Task: estimate the BEEF-vdW on rev-vdW-DF2 geometries result for an ordered monolayer of the phosphonic acid C8H19O3P (R-PO(OH)2 → RPO3H* + ½ H2, R = octyl) on unmodified TiN (100) surface (4.48 molecules per nm², 2 per cell) (remark: this kind of calculation missed its lab check; such changes were mostly too negative).
Answer: ΔWF upon coating 0.51 eV

Q: What does optB88-vdW on rev-vdW-DF2 geometries give for an ordered monolayer of the carboxylic acid C13H26O2 (R-COOH → RCOO* + ½ H2, R = dodecyl) on bare (0001)-oriented ruthenium surface (3.97 molecules per nm², 1 per cell) (remark: this kind of calculation missed its lab check; such changes were mostly too negative; noisy by about 0.05 eV)?
A: The ΔWF upon coating is -1.65 eV.